DFT results

Si on Hf's site in monoclinic HfO2 (P21/c) (net spin 1 μB at charge +1 and 0 μB at charge 0) was studied in DD-r²SCAN, where its transition level above valence band (+1/0) equals 1.14 eV and its transition level below conduction band (+1/0) equals 5.44 eV.

A vacancy of O next to a vacancy of O in Si2N2O (Cmc21) (in its lowest form at each charge) was studied in DD-r²SCAN (remark: not checked against measurements), where its transition level above valence band (0/-1) equals 6.20 eV, its pressure coefficient of the transition level's height above the valence band (0/-1) equals 23 meV/GPa and its pressure coefficient of the transition level's depth below the conduction band (0/-1) equals 40 meV/GPa.

Ge on In's site beside a vacancy of Se in free-standing monolayer InSe was studied in rev-vdW-DF2 (remark: such values missed their lab check), where its transition level above valence band (+2/+1) equals -0.82 eV, its transition level below conduction band (+2/+1) equals 2.28 eV, its transition level relative to the vacuum level (+2/+1) equals -6.97 eV, its transition level above valence band (+1/0) equals 0.62 eV, its transition level below conduction band (+1/0) equals 0.85 eV and its transition level relative to the vacuum level (+1/0) equals -5.54 eV.

Within r²SCAN+rVV10 with HSE06 band edges, In on Mo's site in 2H-MoSe2 (P63/mmc) (remark: this method missed its lab check) is found to have a transition level above valence band (0/-1) of 0.52 eV and a transition level below conduction band (0/-1) of 0.87 eV.

A vanadium-for-Si substitution in low quartz (silica) (most stable configuration of each charge state) was studied in r2SCAN (remark: not checked against measurements), where its transition level above valence band (+1/0) equals 2.50 eV, its pressure coefficient of the transition level's height above the valence band (+1/0) equals 36 meV/GPa and its pressure coefficient of the transition level's depth below the conduction band (+1/0) equals 57 meV/GPa.

Within HSE06, Mo_Al in Al₇BN₈ (Cm) (atomically ordered alloy, substitution at the 4b Wyckoff site, 4 neighbouring N atoms, average site–N distance 1.90 Å) (remark: less sure for a partly filled d or f shell; a charge may not be stable; the carriers may be the host's own; the host's gap may be too narrow) is found to have a transition level above valence band (-2/-3) of 5.00 eV and a transition level below conduction band (-2/-3) of 0.06 eV.

Within r2SCAN, C_O in baddeleyite (zirconia) (most stable configuration of each charge state) (remark: its two charges lie on unlike sites or axes; not checked against measurements) is found to have a transition level above valence band (+3/-2) of 2.21 eV, a pressure coefficient of the transition level's height above the valence band (+3/-2) of 17 meV/GPa and a pressure coefficient of the transition level's depth below the conduction band (+3/-2) of -16 meV/GPa.

The (B_Al–Hᵢ) defect complex in aluminum nitride (most stable configuration of each charge state) was studied in HSE06 (remark: not checked against measurements), where its transition level above valence band (+1/-1) equals 3.93 eV, its pressure coefficient of the transition level's height above the valence band (+1/-1) equals 4 meV/GPa and its pressure coefficient of the transition level's depth below the conduction band (+1/-1) equals 39 meV/GPa.

Irᵢ in 4H-silicon carbide (P6₃mc) (most stable configuration of each charge state) was studied in HSE06 (remark: not checked against measurements), where its transition level above valence band (0/-1) equals 1.92 eV, its pressure coefficient of the transition level's height above the valence band (0/-1) equals -6 meV/GPa and its pressure coefficient of the transition level's depth below the conduction band (0/-1) equals 9 meV/GPa.

O-site N in amorphous Ga-Zn mixed oxide ([Ga]:[Zn] = 5:1) (O site, originally CN = 3 with r(O–Ga) = 1.85, 1.85, 1.89 Å) was studied in HSE06 (remark: a learned potential made the glass; not checked against measurements, and a related check on crystals missed; one site in one model), where its transition level above valence band (+1/-1) equals 2.26 eV.

Within r²SCAN with HSE06 band edges, Sb_Mg in magnesium oxide (remark: a charge may not be stable; the host's gap may be too narrow) is found to have a transition level above valence band (+1/0) of 5.98 eV, a transition level below conduction band (+1/0) of 0.55 eV, a transition level above valence band (0/-1) of 6.16 eV and a transition level below conduction band (0/-1) of 0.38 eV.

Within r²SCAN+rVV10, C substitutional at the Sn site of freestanding single-layer 1T-SnS₂ (remark: such values missed their lab check) is found to have a transition level above valence band (0/-1) of 2.16 eV, a transition level below conduction band (0/-1) of -0.21 eV, a transition level relative to the vacuum level (0/-1) of -4.95 eV, a transition level above valence band (-1/-2) of 2.57 eV, a transition level below conduction band (-1/-2) of -0.62 eV and a transition level relative to the vacuum level (-1/-2) of -4.54 eV.

Within DD-RSH-CAM, Tiᵢ in molybdenite (molybdenum disulfide) (P6₃/mmc) (remark: a lower state may be missing; a less sure level; less sure for a partly filled d or f shell; a charge may not be stable; this method missed its lab check) is found to have a transition level above valence band (+3/+2) of 0.06 eV and a transition level below conduction band (+3/+2) of 1.40 eV.

Cr_Ga in gallium nitride was studied in r²SCAN with HSE06 band edges (remark: less sure for a partly filled d or f shell; a charge may not be stable; an unsure finite-size correction; the host's gap may be too narrow; this method missed its lab check), where its transition level above valence band (+3/+2) equals 0.04 eV and its transition level below conduction band (+3/+2) equals 3.17 eV.

Within r²SCAN with HSE06 band edges, Coᵢ in bixbyite indium oxide (Ia-3) (remark: a lower state may be missing; less sure for a partly filled d or f shell; an unsure finite-size correction; the host's gap may be too narrow) is found to have a transition level above valence band (+3/+2) of 1.04 eV and a transition level below conduction band (+3/+2) of 1.56 eV.

Within r²SCAN+rVV10, Mg_W in free-standing monolayer 2H-WSe₂ (remark: such values missed their lab check) is found to have a transition level above valence band (-1/-2) of 1.86 eV, a transition level below conduction band (-1/-2) of -0.15 eV and a transition level relative to the vacuum level (-1/-2) of -3.49 eV.

Within r²SCAN+rVV10 with HSE06 band edges + a hydrogenic model with r²SCAN's band mass, Cu_Ge in rhombohedral germanium telluride (remark: spin-orbit coupling matters here, and is left out; less sure for a partly filled d or f shell; this method missed its lab check) is found to have a transition level above valence band (0/-1) of 0.00 eV and a transition level below conduction band (0/-1) of 0.72 eV.

The (B_Si–In_Si) defect complex in silicon (most stable configuration of each charge state) was studied in r2SCAN (remark: the pair may not be bound), where its transition level above valence band (-1/-2) equals 0.47 eV, its pressure coefficient of the transition level's height above the valence band (-1/-2) equals -6 meV/GPa and its pressure coefficient of the transition level's depth below the conduction band (-1/-2) equals -12 meV/GPa.

Within r2SCAN, Ag_Ga in beta-gallium oxide (Ga site type: 6 × O at mean 2.00 Å, spin polarization 1 μB at q = +1 and 2 μB at q = 0) (remark: this method missed its lab check) is found to have a transition level above valence band (+1/0) of 0.49 eV and a transition level below conduction band (+1/0) of 2.53 eV.

Mo_Ge in quartz-type germanium dioxide was studied in r²SCAN with HSE06 band edges (remark: less sure for a partly filled d or f shell; the host's gap may be too narrow), where its transition level above valence band (+2/+1) equals 2.87 eV, its transition level below conduction band (+2/+1) equals 2.61 eV, its transition level above valence band (+1/0) equals 4.11 eV and its transition level below conduction band (+1/0) equals 1.38 eV.

Siᵢ in monoclinic arsenic triselenide was studied in r²SCAN+rVV10 with HSE06 band edges (remark: a lower state may be missing), where its transition level above valence band (+2/0) equals 0.78 eV and its transition level below conduction band (+2/0) equals 1.22 eV.

Br_Ge in GeSi₃ (P-4m2) (chemically ordered alloy) was studied in HSE06 (remark: a charge may not be stable; this method missed its lab check), where its transition level above valence band (+2/+1) equals 0.24 eV, its transition level below conduction band (+2/+1) equals 0.68 eV, its transition level above valence band (+1/0) equals 0.74 eV and its transition level below conduction band (+1/0) equals 0.18 eV.

Within r²SCAN with HSE06 band edges, Re_In in indium gallium zinc oxide (R3m) (remark: spin-orbit coupling matters here, and is left out; less sure for a partly filled d or f shell; the host's gap may be too narrow) is found to have a transition level above valence band (+3/+2) of 1.00 eV, a transition level below conduction band (+3/+2) of 2.03 eV, a transition level above valence band (+2/+1) of 1.50 eV and a transition level below conduction band (+2/+1) of 1.52 eV.

Within HSE06, As_O in HZO (P2₁) (ordered alloy, 2a site coordinated by 2 Zr, 1 Hf and 1 O at an average distance of 2.21 Å) (remark: the host's gap may be too narrow; not checked against measurements) is found to have a transition level above valence band (+5/+3) of 2.29 eV, a transition level below conduction band (+5/+3) of 3.45 eV, a transition level above valence band (+3/+1) of 2.66 eV and a transition level below conduction band (+3/+1) of 3.09 eV.

Mo_Y in yttrium aluminum garnet (YAG) was studied in G0W0@r²SCAN + r²SCAN relaxation energies (remark: less sure for a partly filled d or f shell; an unsure finite-size correction; the host's gap may be too narrow; not converged with the cell's size; not checked against measurements), where its transition level above valence band (+3/+2) equals 1.09 eV.

Within HSEsol, the (N_C–V_C) defect complex in diamond (carbon) (most stable configuration of each charge state) is found to have a transition level above valence band (0/-1) of 2.56 eV, a pressure coefficient of the transition level's height above the valence band (0/-1) of 0 meV/GPa and a pressure coefficient of the transition level's depth below the conduction band (0/-1) of 6 meV/GPa.

interstitial O in amorphous In-Ga-Zn oxide (In:Ga:Zn = 3:2:1) (at a site where it rests at charge 0 as a peroxide ion, with O bonded to In at 2.13 Å, and O bonded to In at 2.26 Å, In at 2.36 Å, In at 2.37 Å) was studied in HSE06 (remark: a learned potential made the glass; not checked against measurements, and a related check on crystals missed; one site in one model), where its transition level above valence band (0/-2) equals 1.81 eV.

interstitial O in amorphous In-Zn-O with an In/Zn atomic ratio of 1/1 (site hosting a peroxide (O₂²⁻) unit at defect charge 0, one O lying 2.16 and 2.16 Å from two In atoms, the other 2.01 Å from Zn and 2.23 Å from In) was studied in r2SCAN (remark: a learned potential made the glass; not checked against measurements, and a related check on crystals missed; one site in one model), where its transition level above valence band (0/-2) equals 0.61 eV.

Within G0W0@r²SCAN + r²SCAN relaxation energies, Auᵢ in rutile titanium dioxide (remark: a lower state may be missing; spin-orbit coupling matters here, and is left out; less sure for a partly filled d or f shell; the host's gap is unsure; not converged with the cell's size; not checked against measurements) is found to have a transition level above valence band (+3/+1) of 1.66 eV.

Within r²SCAN+rVV10 with spin–orbit coupling, Sn on O's site in free-standing monolayer SnO (remark: the same atoms are lower as another defect; such values missed their lab check) is found to have a transition level above valence band (+1/0) of 1.00 eV, a transition level below conduction band (+1/0) of 2.40 eV, a transition level relative to the vacuum level (+1/0) of -4.86 eV, a transition level above valence band (0/-1) of 2.11 eV, a transition level below conduction band (0/-1) of 1.30 eV and a transition level relative to the vacuum level (0/-1) of -3.75 eV.

Within r²SCAN with HSE06 band edges, Co on Al's site in InAl7N8 (Cm) (an ordered alloy, on the 4b site with 4 N neighbours at a mean 1.89 Å) (remark: less sure for a partly filled d or f shell; the host's gap may be too narrow; this method missed its lab check) is found to have a transition level above valence band (+2/+1) of 0.50 eV, a transition level below conduction band (+2/+1) of 4.03 eV, a transition level above valence band (+1/0) of 1.05 eV, a transition level below conduction band (+1/0) of 3.48 eV, a transition level above valence band (0/-1) of 2.48 eV and a transition level below conduction band (0/-1) of 2.06 eV.

Co on Al's site in CuAu-ordered GaAlAs2 (P-4m2) (an ordered alloy) was studied in HSE06 (remark: may be too deep; less sure for a partly filled d or f shell; this method missed its lab check), where its transition level above valence band (0/-1) equals 0.24 eV and its transition level below conduction band (0/-1) equals 1.60 eV.